rock-salt HfC, (110)-oriented surface, HfC termination above HfC by r2SCAN -> isotropic surface stress f (tensile positive) 0.9 N/m
T1-Mo₅Si₃, (100)-oriented surface, Mo termination above Si by r2SCAN -> isotropic surface stress f (tensile positive) 2.5 N/m
VAu₄ (I4/m), (101)-oriented surface, Au termination above Au and V by r2SCAN -> isotropic surface stress f (tensile positive) 1.9 N/m
Heusler Pd2MnAl (Fm-3m), (110) surface, ending in Pd2MnAl over Pd2MnAl by r2SCAN -> isotropic surface stress f (tensile positive) 2.0 N/m
BiMnO3 (C2/c), (001) surface, ending in half a plane of Mn over O by r2SCAN -> isotropic surface stress f (tensile positive) 0.1 N/m
half-Heusler MgNiSb, (100)-oriented surface, a half layer of Ni termination above MgSb by r2SCAN -> isotropic surface stress f (tensile positive) 0.1 N/m
NiGe (C2/m), (010)-oriented surface, NiGe termination above NiGe by r2SCAN -> isotropic surface stress f (tensile positive) 2.4 N/m
Hg3CdSe4 (Pmn21), (010) surface, ending in HgCdSe2 over Hg2Se2 by r²SCAN+rVV10 -> isotropic surface stress f (tensile positive) 0.3 N/m
UPdGa (P-62m), (10-10)-oriented surface, a half layer of UPdGa termination above Ga by r2SCAN -> isotropic surface stress f (tensile positive) 0.9 N/m
CaMg₂Rh (Pnma), (011)-oriented surface, CaMg termination above Rh by r2SCAN -> isotropic surface stress f (tensile positive) 0.6 N/m
InTeSe₃ (P2₁/m), (001)-oriented surface, Se termination above Te by r²SCAN+rVV10 -> isotropic surface stress f (tensile positive) 0.0 N/m
Y3Si (Pnma), (001) surface, ending in 2 Y over Y by r2SCAN -> isotropic surface stress f (tensile positive) 0.6 N/m
CoNiSi (Pnma), (013)-oriented surface, CoNiSi termination above CoNiSi by r2SCAN -> isotropic surface stress f (tensile positive) 3.5 N/m
Ti₂GeN (P6₃/mmc), (10-10)-oriented surface, Ge (out of Ti₂Ge) termination above 2 Ti (out of Ti₂Ge) and 2 N by r2SCAN -> isotropic surface stress f (tensile positive) 2.7 N/m
L12 Ni₃Cu, (110)-oriented surface, a half layer of Ni termination above NiCu by r2SCAN -> isotropic surface stress f (tensile positive) 2.3 N/m
sylvanite (AgAuTe₄), (102)-oriented surface, 2 Te termination above AgAu by r²SCAN+rVV10 -> isotropic surface stress f (tensile positive) 0.7 N/m
Ti3MoC4 (R-3m), (01-12) surface, ending in half a plane of C over half a plane of Ti, half a plane of C and TiMo by r2SCAN -> isotropic surface stress f (tensile positive) 1.5 N/m
Sr₃Mg₂Cu₂P₄ (P-3m1), (0001)-oriented surface, Mg termination above P by r2SCAN -> isotropic surface stress f (tensile positive) 0.9 N/m
Ti2B3 (Cmcm), (010) surface, ending in Ti over B by r2SCAN -> isotropic surface stress f (tensile positive) 3.7 N/m
Zr₂Cr₄Si₅ (Ibam), (010)-oriented surface, Si termination above Cr by r2SCAN -> isotropic surface stress f (tensile positive) 1.1 N/m
NaCl-type ScSe, (100)-oriented surface, ScSe termination above ScSe by r2SCAN -> isotropic surface stress f (tensile positive) 3.3 N/m
LaAg₂In (Fm-3m), (100)-oriented surface, a half layer of Ag termination above LaIn by r2SCAN -> isotropic surface stress f (tensile positive) 1.1 N/m
Tb₂Mo₃Si₄ (P2₁/c), (001)-oriented surface, a half layer of Mo termination above Tb by r2SCAN -> isotropic surface stress f (tensile positive) 2.2 N/m
YPtGe (Pnma), (100)-oriented surface, a half layer of Y termination above Ge by r2SCAN -> isotropic surface stress f (tensile positive) 1.2 N/m
BaBi3 (Pm-3m), (100) surface, ending in half a plane of Bi over BaBi by r²SCAN+rVV10 -> isotropic surface stress f (tensile positive) -0.1 N/m
Cu₃Al (I4/mmm), (101)-oriented surface, a half layer of Cu termination above Cu and Al by r2SCAN -> isotropic surface stress f (tensile positive) 0.5 N/m
CuInTeS (Cc), (010)-oriented surface, Cu termination above S by r²SCAN+rVV10 -> isotropic surface stress f (tensile positive) 0.0 N/m
Sb₂AsS₂ (C2/m), (10-1)-oriented surface, S termination above Sb by r²SCAN+rVV10 -> isotropic surface stress f (tensile positive) 0.9 N/m
AlB2-type BaGa₂ (P6/mmm), (0001)-oriented surface, a half layer of Ba termination above 2 Ga by r2SCAN -> isotropic surface stress f (tensile positive) 0.1 N/m
Ag₃O (P-31m), (0001)-oriented surface, a half layer of O termination above 3 Ag by r2SCAN -> isotropic surface stress f (tensile positive) 1.1 N/m
Cr₂GaN (P6₃/mmc), (10-10)-oriented surface, Ga termination above 2 Cr by r2SCAN -> isotropic surface stress f (tensile positive) 2.0 N/m
GdReB₄ (Pbam), (041)-oriented surface, 2 B termination above GdReB₂ by r2SCAN -> isotropic surface stress f (tensile positive) 3.0 N/m